Task: estimate the DFT-r2SCAN result for YNiRhSi2 (I-4m2).
Answer: Y 4d electron count per atom (filled states) 2.2, Y 4d-band center vs. E_F (occupied states) -2.95 eV, Ni 3d electron count per atom (filled states) 8.8, Ni 3d-band center vs. E_F (occupied states) -2.54 eV, Rh 4d electron count per atom (filled states) 8.4 and Rh 4d-band center vs. E_F (occupied states) -3.53 eV

Q: What does DFT-r2SCAN give for ordered Hf0.5Ti0.5Nb (F-43m)?
A: The Hf 5d electron count per atom (filled states) is 3.1, the Hf 5d-band center vs. E_F (occupied states) is -1.59 eV, the Ti 3d electron count per atom (filled states) is 2.8, the Ti 3d-band center vs. E_F (occupied states) is -1.25 eV, the Nb 4d electron count per atom (filled states) is 4.4 and the Nb 4d-band center vs. E_F (occupied states) is -1.55 eV.

Task: estimate the DFT-r2SCAN result for AlCrO6Rh (P4_2nm).
Answer: O 2p electron count per atom (filled states) 4.9 and O 2p-band center vs. E_F (occupied states) -3.71 eV

Q: What does DFT-r2SCAN give for RhSn3 (Cmce)?
A: The Rh 4d electron count per atom (filled states) is 8.5, the Rh 4d-band center vs. E_F (occupied states) is -2.71 eV, the Sn 5s electron count per atom (filled states) is 1.5, the Sn 5s-band center vs. E_F (occupied states) is -7.12 eV, the Sn 5p electron count per atom (filled states) is 2.4 and the Sn 5p-band center vs. E_F (occupied states) is -3.44 eV.

Q: What does DFT-r2SCAN give for AgPaSiO5 (C2/c)?
A: The Ag 4d electron count per atom (filled states) is 9.9, the silver 4d band centre (filled states only, valence band top at zero) is -1.32 eV, the Pa 6d electron count per atom (filled states) is 1.6, the protactinium 6d band centre (filled states only, valence band top at zero) is -3.90 eV, the Pa 5f electron count per atom (filled states) is 1.5 and the protactinium 5f band centre (filled states only, valence band top at zero) is -2.56 eV.

Q: What does DFT-r2SCAN give for Al3Ga2La (C2/m)?
A: The La 5d electron count per atom (filled states) is 2.2, the La 5d-band center vs. E_F (occupied states) is -2.36 eV, the La 4f electron count per atom (filled states) is 0.2, the La 4f-band center vs. E_F (occupied states) is -1.50 eV, the Ga 4s electron count per atom (filled states) is 1.0 and the Ga 4s-band center vs. E_F (occupied states) is -6.73 eV.

Q: What does DFT-r2SCAN give for GaTa5 (Cmmm)?
A: The Ta 5d electron count per atom (filled states) is 4.0, the Ta 5d-band center vs. E_F (occupied states) is -1.85 eV, the Ga 4s electron count per atom (filled states) is 1.1, the Ga 4s-band center vs. E_F (occupied states) is -7.22 eV, the Ga 4p electron count per atom (filled states) is 2.5 and the Ga 4p-band center vs. E_F (occupied states) is -2.94 eV.

Task: estimate the DFT-r2SCAN result for AlSr3Zn3 (C2/m).
Answer: Zn 3d electron count per atom (filled states) 10, Zn 3d-band center vs. E_F (occupied states) -7.27 eV, Al 3p electron count per atom (filled states) 3.4 and Al 3p-band center vs. E_F (occupied states) -1.76 eV

Task: estimate the DFT-r2SCAN result for BaMg2AgGe (I4mm).
Answer: Ge 4p electron count per atom (filled states) 4.3 and Ge 4p-band center vs. E_F (occupied states) -1.78 eV

Task: estimate the DFT-r2SCAN result for Ni2SiZr2 (C2/c).
Answer: Zr 4d electron count per atom (filled states) 3.1, Zr 4d-band center vs. E_F (occupied states) -2.16 eV, Ni 3d electron count per atom (filled states) 8.8, Ni 3d-band center vs. E_F (occupied states) -2.48 eV, Si 3p electron count per atom (filled states) 3.2 and Si 3p-band center vs. E_F (occupied states) -3.61 eV

Q: What does DFT-r2SCAN give for AsCa2F13H4 (P4_322)?
A: The F 2p electron count per atom (filled states) is 5.6 and the fluorine 2p band centre (filled states only, valence band top at zero) is -1.64 eV.

Task: estimate the r2SCAN+rVV10 result for Cl6GaHgPa (P-31c).
Answer: Hg 5d electron count per atom (filled states) 10, mercury 5d band centre (filled states only, valence band top at zero) -4.12 eV, Ga 4s electron count per atom (filled states) 1.9, gallium 4s band centre (filled states only, valence band top at zero) -3.27 eV, Ga 4p electron count per atom (filled states) 0.8 and Pa 6d electron count per atom (filled states) 2.5